Simulation summary

## amorphous Al₂O₃ surface with an OH density of 7.2 nm⁻², reaction MoCl5 → MoCl4* + Cl* at a full inhibitor layer of benzoic acid (bound by PhCOOH + OH* → C7H5O2* + H2O; 4.5 per nm²), 1.11 nm² cell
HSE06-D3(BJ)//r2SCAN+rVV10 results
remark: not checked against measurements; from a constrained structure, not a true saddle; one patch of a glass that a learned potential made; the slab has a lower form
transition-state energy (relative to the separated reactants): 4.14 eV
shift of the transition-state energy by the inhibitor (inhibited less uninhibited surface, each at its best site): 6.10 eV

## pristine Ru(0001), RuO4 adsorbed on a full inhibitor layer of octylphosphonic acid (bound by OctPO3H2 → PC8H18O3* + ½ H2; 5.7 per nm²), less one molecule per cell,, 1.57 nm² cell
transition-state theory on r2SCAN+rVV10 results
remark: not checked against measurements; the adsorbed precursor is ionized, so this holds only at about one per cell; the reference layer relaxed to a lower form; with estimated vibrations
Arrhenius activation energy of molecular desorption (250 °C): 1.30 eV
log10 of the prefactor of molecular desorption in s⁻¹ (250 °C): 15.4
log10 of the rate constant of molecular desorption in s⁻¹ (150 °C): -0.1
log10 of the rate constant of molecular desorption in s⁻¹ (250 °C): 2.9
log10 of the rate constant of molecular desorption in s⁻¹ (350 °C): 4.9

## TiN(111), with a full layer of O in the places of the next N, and H on one O in three, carrying the product of O-H* + RuCpEt(CO)2 → O-RuEt(CO)2* + CpH, reaction RuEt(CO)2* + H2 → RuH(CO)2* + C2H6, 0.93 nm² cell, gas at 10 Pa
transition-state theory on rev-vdW-DF2//r2SCAN+rVV10 results
remark: not checked against measurements; a higher saddle may lie on the way; the precursor's own reaction is doubtful
log10 of the net rate per site in s⁻¹, ignoring competing reactions (150 °C): -11.8
log10 of the net rate per site in s⁻¹, ignoring competing reactions (250 °C): -9.1
log10 of the net rate per site in s⁻¹, ignoring competing reactions (350 °C): -7.2
log10 of the net rate per site in s⁻¹, ignoring competing reactions (450 °C): -5.8

## pristine W(110), reaction Hf(NMe2)4 → C8H23HfN4* + H* (by C-H scission; Hf(NMe2)4 = tetrakis(dimethylamido)hafnium) at a full inhibitor layer of CF3C2H4SH (bound by CF3C2H4SH → C3H4SF3* + ½ H2; 6.1 per nm²), less one molecule per cell,, 1.48 nm² cell
r2SCAN+rVV10 results
remark: not checked against measurements; the reference layer relaxed to a lower form
transition-state energy (relative to the separated reactants): 1.86 eV
activation barrier (from the adsorbed state): 2.49 eV
shift of the transition-state energy by the inhibitor (inhibited less uninhibited surface, each at its best site): 5.48 eV
reaction energy (from the separated reactants to the adsorbed products): 0.24 eV

## pristine Mo(110), reaction C6H17N2Si* → CH2* + C5H15N2Si* at a full inhibitor layer of bis(dimethylamino)dimethylsilane (bound by SiMe2(NMe2)2 → SiC6H17N2* + ½ H2; 2.0 per nm²), 1.54 nm² cell
r2SCAN+rVV10 results
Bader charge of the reacting Si atom at the transition state: 2.68 e
Bader charge of the reacting C atom at the transition state: -1.17 e

## pristine Cu(111), triethylaluminium adsorbed on a full inhibitor layer of aniline (bound by aniline → C6H6N* + ½ H2; 5.4 per nm²), less one molecule per cell,, 1.48 nm² cell
rev-vdW-DF2//r2SCAN+rVV10 results
remark: not checked against measurements
molecular adsorption energy (negative if bound): -0.63 eV

## β-Si₃N₄(0001) with a mixed termination of Si-H at 6.0 nm⁻² and NH at 6.0 nm⁻², reaction N-H* + Hf(NMe2)4 → N-Hf(NMe2)3* + HNMe2 (Hf(NMe2)4 = tetrakis(dimethylamido)hafnium), 1.50 nm² cell, gas at 10 Pa
transition-state theory on ωB97M-V//r2SCAN+rVV10 results
remark: r2SCAN+rVV10 missed its lab check on sticking probabilities
log10 of the net rate per site in s⁻¹, ignoring competing reactions (150 °C): -7.5
log10 of the net rate per site in s⁻¹, ignoring competing reactions (250 °C): -7.4
log10 of the net rate per site in s⁻¹, ignoring competing reactions (350 °C): -7.4
log10 of the net rate per site in s⁻¹, ignoring competing reactions (450 °C): -7.3

## amorphous WO₃ with an OH density of 4.1 nm⁻², as a model of native W oxide, reaction O-H* + MoCl5 → O-MoCl4* + HCl, 1.46 nm² cell
optB88-vdW//r2SCAN+rVV10 results
remark: not checked against measurements; one patch of a glass that a learned potential made
reaction energy (from the separated reactants to the separated products, with the surface annealed): -0.85 eV

## amorphous HfO₂ surface with an OH density of 6.7 nm⁻², tetraisopropoxohafnium adsorbed on a full inhibitor layer of aniline (bound by aniline + OH* → C6H6N* + H2O; 4.2 per nm²), less one molecule per cell,, 1.19 nm² cell, gas at 10 Pa
transition-state theory on optB88-vdW//r2SCAN+rVV10 results
remark: not checked against measurements; crowded by its periodic images; one patch of a glass that a learned potential made; with estimated vibrations
log10 of the equilibrium fractional coverage by the intact molecule, ignoring reactions (250 °C): -3.3

## Si(100)-(2×1), with one H on each dimer atom, carrying the product of RuO4 → RuO3* + O* (with further changes of bonds, opening one of the surface's Si-Si bonds, with one of its O inserted into a bond of the surface), reaction RuO(μ-O)2* + H2 → RuH(OH)(μ-O)2*, 1.18 nm² cell, gas at 10 Pa
transition-state theory on r2SCAN+rVV10 results
remark: not checked against measurements; its electronic state is in doubt; other bonds change too; the precursor's own reaction is doubtful; the product can fall back, so it assumes a further step that takes 1 s; the reference surface relaxed to a lower form; the surface rearranged as it relaxed
log10 of the net rate per site in s⁻¹, ignoring competing reactions (150 °C): -1.6
log10 of the net rate per site in s⁻¹, ignoring competing reactions (250 °C): 0.5
log10 of the net rate per site in s⁻¹, ignoring competing reactions (350 °C): -0.4
log10 of the net rate per site in s⁻¹, ignoring competing reactions (450 °C): -1.7

## OH-terminated wurtzite ZnO(0001) with a bridging hydroxyl density of 5.6 nm⁻², tetrakis(ethylmethylamido)hafnium adsorbed, 1.08 nm² cell, gas at 10 Pa
transition-state theory on rev-vdW-DF2//r2SCAN+rVV10 results
remark: not checked against measurements; includes a rearrangement of the surface; the polar slab has an unscreened field
log10 of the equilibrium fractional coverage by the intact molecule, ignoring reactions (250 °C): 0.0

## SiO₂ (amorphous, Si-CH₃ surface density 4.1/nm²), (1-ethyl-1,4-cyclohexadiene)(ethylbenzene)ruthenium adsorbed, 1.45 nm² cell
transition-state theory on ωB97M-V//r2SCAN+rVV10 results
remark: not checked against measurements; one patch of a glass that a learned potential made; the slab may have a lower form
Arrhenius activation energy of molecular desorption (250 °C): 0.73 eV
log10 of the rate constant of molecular desorption in s⁻¹ (150 °C): 9.5
log10 of the rate constant of molecular desorption in s⁻¹ (250 °C): 11.2
log10 of the rate constant of molecular desorption in s⁻¹ (350 °C): 12.4
log10 of the rate constant of molecular desorption in s⁻¹ (450 °C): 13.1